Compound	Symmetry	Case	Functional	Remark	Result	experiment
In2Ga2P2BiSb	P3m1	1 + 1 superlattice	DFT (PBEsol)	-	density 5.737 g/cm³; mean distance to the nearest neighbour 2.566 Å; lattice constant a 4.214 Å; lattice constant c 14.34 Å; mean distance from Sb to its 4 nearest neighbours 2.708 Å; mean distance from Bi to its 4 nearest neighbours 2.806 Å	-
BaSrTiSnO6	P4/mmm	superlattice with 2/2 periodicity	HSE06 hybrid DFT	-	calculated band gap 3.15 eV	-
RuCo4	C2/m	-	DFT (PBEsol)	-	lattice constant a 8.259 Å; lattice constant b 2.515 Å; lattice constant c 6.080 Å; density 10.23 g/cm³; mean distance to the nearest neighbour 2.439 Å; β of the conventional cell 120.1 °	-
NaAgTe	P4/nmm	-	DFT (PBE)	-	mean electron effective mass 0.08 m_e	-
AgYTe2	I-42d	-	DFT-LDA	doubtful	hole mass (harmonic mean over directions) 1.214 m_e	-
gallium selenide (GaSe)	-	two-dimensional structure, 2L, θ = 180°, Se atop Se	HSE06@PBE	-	calculated band gap 2.45 eV	-
HfZrCr2C2N2	P3m1	superlattice with 1/1 periodicity	DFT (PBEsol)	not the ground state	volume 10.6 Å³/atom	-
Ni2Cu2AlIn	P3m1	1 + 1 superlattice	PET-OMat-S (machine-learned potential)	-	bulk modulus 114 GPa	-
MnFePtNi	R3m	-	LAK	not the ground state; doubtful: the average over energy may be far from the value at the Fermi level itself, and can even change the other way	density of states within about 0.4 eV of the Fermi level 0.510 states/eV per atom	-
NbMoCSi	P3m1	-	DFT (PBEsol)	-	density of states within about 0.4 eV of the Fermi level 0.606 states/eV per atom	-
TaMoW6	R-3m	superlattice with 1/1 periodicity	PET-OMAD-S (machine-learned potential)	-	shear modulus (Hill average) 108.9 GPa; Young's modulus (Hill average) 288.7 GPa; elastic constant C11 421.1 GPa; elastic constant C12 204.1 GPa; elastic constant C13 201.2 GPa; elastic constant C33 426.0 GPa	-
tungsten disulfide (WS2)	-	two-dimensional structure, 2L, θ = 180°, S atop S	HSE06 hybrid DFT	-	electron affinity 3.94 eV	-
Bi2Te3	-	sheet	rev-vdW-DF2	-	calculated band gap 1.06 eV	-
bismuth sulfide (Bi2S3)	-	two-dimensional structure	rev-vdW-DF2	-	electron affinity 5.50 eV	-
Rb2KAuO	P4/mmm	-	revPBE	-	calculated band gap 0.29 eV	-
Co2PdPtNi2	P3m1	superlattice with 1/1 periodicity	DFT-LDA	-	calculated band gap 0.00 eV	-
PdRuFe4	Cmme	superlattice with 2/2 periodicity	DFT (PBE)	-	volume 13.0 Å³/atom	-
SrBaHf2O6	P4/mmm	-	DFT-LDA	-	formation energy -3.80 eV/atom	-
Li2CuHgSb2	P3m1	superlattice with 2/2 periodicity	DFT (PBEsol)	-	volume 20.3 Å³/atom	-
Bi3N4	-	two-dimensional structure, parallel bilayer, N-on-Bi stacking	PBE+D3(BJ)	-	density of states within about 0.2 eV of the Fermi level 0.569 states/eV per atom; binding energy of the two layers 1.128 J/m²	-
HfCd2	Fd-3m	-	PET-OMat-S (machine-learned potential)	-	formation energy 0.12 eV/atom	-
Ag2CuIn	Pmm2	-	MS2	doubtful: it includes the strain energy of another functional's geometry	formation energy 0.04 eV/atom	-
HgTe	P3221	-	DFT (PBE)	-	mean electron effective mass 0.49 m_e	HgTe (zincblende, F-43m): electron mass 0.03 m_e (300 K, density-of-states)
AlInGa4P6	P3m1	1 + 1 superlattice	GFN1-xTB (tight binding)	-	shear modulus (Hill average) 36.94 GPa; Young's modulus (Hill average) 94.42 GPa; elastic constant C11 124.6 GPa; elastic constant C12 45.61 GPa; elastic constant C13 39.46 GPa; elastic constant C33 139.4 GPa	-